Computed values

Q: What does HSE06 give for Ba3Sr3P3I2Cl [Cm, monoclinic] (remark: doubtful: it includes the strain energy of another functional's geometry)?
A: The energy of mixing from BaSrPCl and BaSrPI in the R3m structure is 13.04 meV/atom.